{"formula": "SnCdZn2O4", "sg": "No. 44", "xc": "DFT-r2SCAN", "formation energy [eV per atom]": -1.18}
{"formula": "Hf6Sb2As", "sg": "No. 189", "xc": "DFT-PBEsol", "cell volume per atom [A^3/atom]": 20.4}
{"formula": "Hg4Cd2S3Se3", "sg": "No. 8", "xc": "DFT-r2SCAN", "lattice parameter a [Å]": 18.57, "b [Å]": 4.284, "cell length c [Å]": 8.565, "density [g/cm³]": 6.814, "average nearest-neighbor distance [Å]": 2.597, "interaxial angle β in the conventional cell [deg]": 103.3}
{"formula": "Cd3Zn3S2Se4", "sg": "P3m1", "xc": "DFT-HSE06", "formation energy [eV per atom]": -0.80}